DFT results

a-HfO$_{2}$ functionalized with OH at 6.7 groups/nm², surface O atom (bonded to 3 Hf, and to Ti of the adsorbate; 2.7 Å below the adsorbate-free surface's top heavy atom) beside intact adsorbed Ti(OMe)4, coverage 0.84 per nm²; PBEsol ΔSCF on r2SCAN+rVV10 geometries (remark: its lab check passed, but had no case like this; one small patch, and a learned potential made the glass; a bond of the surface opens); core-level O 1s binding energy (from the vacuum level of the adsorbate-free surface, calibrated to one measured line): 535.32 eV; core-level O 1s binding-energy shift (relative to the substrate's own line): 0.81 eV